DFT (PBEsol) gives LuGa4AlP6 (P3m1, no. 156) a direction-averaged hole mass m_h (harmonic mean) of 0.318 mₑ. r2SCAN meta-GGA gives Cs2Pb2Cl5Br (Amm2, no. 38) a direction-averaged hole mass m_h (harmonic mean) of 0.272 mₑ. r2SCAN meta-GGA gives AgBiSnS4 (Imma, no. 74) a direction-averaged hole mass m_h (harmonic mean) of 1.052 mₑ. r2SCAN meta-GGA predicts that CsAlSe2 (C2/c, no. 15) has a direction-averaged hole mass m_h (harmonic mean) of 1.517 mₑ. r²SCAN+rVV10 predicts that Cs2LiInI4 (P2/m, no. 10) (remark: doubtful) has a direction-averaged hole mass m_h (harmonic mean) of 0.840 mₑ. optB86b-vdW gives Al4SnAs2Se (I-42m) a direction-averaged hole mass m_h (harmonic mean) of 0.364 mₑ. r2SCAN meta-GGA gives SnGeHfO6 (P312, no. 149) a direction-averaged hole mass m_h (harmonic mean) of 1.187 mₑ. DFT (PBEsol) predicts that RbIn2ClBr2 (I4/mmm, no. 139) has a direction-averaged hole mass m_h (harmonic mean) of 0.353 mₑ, a shear modulus (VRH average) of 6.27 GPa, a polycrystalline Young's modulus (Hill) of 16.95 GPa, an elastic stiffness c11 of 28.52 GPa and an elastic stiffness c12 of 21.94 GPa.